Computed values

Au2IrMg3 (space group P4/mmm), (110) surface, slab thickness = 8.8 Å
functional: HSE06
remark: doubtful: it includes the strain energy of another functional's geometry
γ_surf: 1.3 J/m2

O4TaTi (space group P2/c), (001) surface, slab thickness = 10.0 Å
functional: r2SCAN+rVV10
γ_surf: 1.7 J/m2

As3CoMn3Ru2 (space group Amm2), (010) surface, slab thickness = 16.5 Å
functional: PBEsol
γ_surf: 1.9 J/m2

In5MgNi6 (space group C2/m), (100) surface, slab thickness = 13.1 Å
functional: SevenNet-l3i5 (machine-learned potential)
γ_surf: 0.8 J/m2

InIr2Ti (space group P4/mmm), (110) surface, slab thickness = 4.2 Å
functional: r2SCAN
γ_surf: 1.9 J/m2

Ba2HN (space group P-3m1), (11-20) surface, slab thickness = 5.8 Å
functional: HSE06
γ_surf: 0.6 J/m2

Mo3Si2V3 (space group R32), (10-10) surface, slab thickness = 5.8 Å
functional: r2SCAN+D3(BJ)
γ_surf: 3.5 J/m2

HfMgSc2 (space group R-3m), (11-20) surface, slab thickness = 11.1 Å
functional: optPBE-vdW
remark: doubtful: it includes the strain energy of another functional's geometry
γ_surf: 1.3 J/m2